Simulation summary

crystal  space group  system  theory  remark  result
zinc aluminate spinel  -  neutral aluminum-on-zinc antisite defect, 28-atom cell, chemical potentials of the pure elements  RPBE  doubtful: it includes the strain energy of another functional's geometry  ΔEf -0.15 eV
NiTi2  -  (111) slab, thickness ≈ 10 Å, Mo substituted for the outermost Ti  DFT-PBE  -  DOS within ~0.2 eV of EF 1.480 states/eV per atom
monoclinic Pt2NiCd (010) surface  No. 12  thickness t = 5.5 Å  DFT (LDA)  -  surface energy 2.12 J m-2
MgZnO2  R-3m  -  DFT-PBEsol  -  cell volume per atom 9.5 Å^3/atom